{"formula": "Bi single atom + V_S(top) + V_S(bottom), same column, in free-standing 1H-TaS₂ monolayer", "case": "in its adsorbed configuration", "xc": "rev-vdW-DF2", "Bader charge of Bi [e]": 0.34, "Hirshfeld moment of Bi [μB]": 0.00, "net spin moment [μB]": 0, "shortest Bi-Ta distance [Å]": 3.05}
{"formula": "pristine W(110)", "case": "Cl atom (in AlCl; bonded to Al) of reacted AlCl3 (split into AlCl (on W) and 2 × Cl (on W)), surface concentration Γ = 0.88 nm⁻²", "xc": "r2SCAN ΔSCF on r2SCAN+rVV10 geometries", "remark": "not checked against measurements; other products may be lower; a charge-transfer final state, so the main line may lie higher", "core-level Cl 2p3/2 binding-energy shift (relative to Cl bonded to Al in gaseous AlCl3, after adding the adsorbate-free surface's work function) [eV]": -2.81, "final-state (screening) part of the Cl 2p3/2 shift (relative to Cl bonded to Al in gaseous AlCl3, after adding the adsorbate-free surface's work function) [eV]": -2.17}